## Si-H bond cleavage in SiH(GeH₃)(OH)-H (a cluster model of SiGe) by F⁻ in aqueous solution, 3 additional explicit water molecules, 1 M etchant, associative mechanism
ωB97M-V/C-PCM//B3LYP-D4 results
remark: this method missed its lab check
reactant-complex free energy at 25 °C, referenced to the free reactants: 18.4 kJ/mol
Gibbs free energy of the first intermediate (adduct) relative to the separated reactants at 25 °C: 21.3 kJ/mol
ΔG of the second intermediate vs. separated reactants (bond broken, new group bound to the center, 25 °C): 75.0 kJ/mol
Gibbs free energy change at 25 °C from the separated reactants to the third transition state (2 H transfers): 72.6 kJ/mol
ΔGPC relative to isolated reactants (T = 25 °C): -54.2 kJ/mol

## Ga-Zn-O in the amorphous phase (Ga:Zn at. ratio 1:1), Zn atom (with a share of the trapped electrons; neighbours O at 1.90 and 2.01 Å; nearest metal Zn at 2.38 Å; 1.88 Å from the defect) at an O vacancy (charge 0; the missing O was bonded to 4 Zn; nearest metals Zn at 1.8 Å, Zn at 1.8 Å, Zn at 1.9 Å, Zn at 3.0 Å and Ga at 3.3 Å)
r2SCAN ΔSCF results
remark: not checked against measurements; a learned potential made the glass
Zn 2p BE shift vs. mean Zn BE of the defect-free film: 0.16 eV

## In-Zn-O in the amorphous phase (In:Zn at. ratio 1:3), O atom (bonded to 1 In and 3 Zn; 3.22 Å from the defect) at interstitial H (charge -1; as a hydroxyl; nearest metals Zn at 2.2 Å, Zn at 2.4 Å, Zn at 2.5 Å, Zn at 2.5 Å and Zn at 2.6 Å)
LAK on r2SCAN geometries results
remark: such values missed their lab check; a learned potential made the glass; it may ionize in a larger cell; metals trap two of the electrons, and in HSE06 such forms are almost never as stable as charge +1
oxygen-17 quadrupolar coupling C_Q: -1.55 MHz

## CoSi₂ (cobalt silicide) in #225
r2SCAN results
lattice parameter along the a axis: 5.314 angstrom
measured: a = 5.376 Å (fluorite type)

## Ga-Zn-O in the amorphous phase (Ga:Zn at. ratio 1:2), Zn atom (neighbours O at 1.99, 1.99, 2.01, 2.02 and 2.32 Å; nearest metal Zn at 3.02 Å; 2.21 Å from the defect) at interstitial H (charge +1; as a hydroxyl; nearest metals Zn at 2.2 Å, Ga at 2.5 Å, Zn at 2.5 Å, Zn at 2.9 Å and Ga at 3.0 Å)
r2SCAN ΔSCF results
remark: not checked against measurements; a learned potential made the glass; without the cell's charged background, about 0.2 eV higher per unit of positive charge
Zn 2p BE shift vs. mean Zn BE of the defect-free film: 0.10 eV

## step in which adsorbed CH₂C(O)CHCC and adsorbed O react to give adsorbed CHC(O)CHCC and adsorbed OH on Rh(100)
r2SCAN+rVV10//rev-vdW-DF2 results
remark: the same calculation in rev-vdW-DF2 missed its lab check; the barrier may be too low, as DFT didn't follow the whole path
ETS − EIS, with the reactants adsorbed separately as the initial state: 1.50 eV

## near-interface Si_C defect in SiO₂/4H-SiC(11̄00), distance to interface 1: 0.7 Å, within 4H-SiC, site coordination: 4 Si
TASK results
remark: one site in one model; includes a wider rearrangement of the stack; a charge may be bound only by the small cell; the same calculation in HSE06 missed its lab check
spacing of the (q/q−1) and (q+1/q) charge transition levels, U_eff = ε(q/q−1) − ε(q+1/q), at q = +1: 0.00 eV

## AlH2(acac) adsorbed on Al/Cu-terminated θ-CuAl2(101), acac: acetylacetonate
rev-vdW-DF2 results
remark: this method missed its lab check
adsorption energy, with more negative values meaning stronger binding: -1.55 eV
reaction energy to form it from solid aluminum and gaseous CH₄, H₂O and H₂: 2.68 eV